First-principles data

ωB97M-V//ωB97X-D3(BJ) gives the gas-phase dissociative ionization e⁻ + La(NMe2)2(OH) → La(NMe2)2⁺ + OH + 2 e⁻ (remark: not checked against measurements) a thermodynamic threshold (T = 0 K) of 9.81 eV.

hybrid DFT (HSE06) predicts that V_O–N complex near the a-HfO2/a-SiO2 interface (5.5 Å into the amorphous HfO2 from interface 1) (remark: one site in one model) has a total spin magnetization in charge state 0 of 1 μ_B, a d_min of the N atom (bond to Hf, q = 0) of 2.104 Å, a q_IAO(N), charge state 0 of -0.63 e and a Hirshfeld spin population of the most spin-polarized atom, N, charge state 0 of 0.74 μ_B.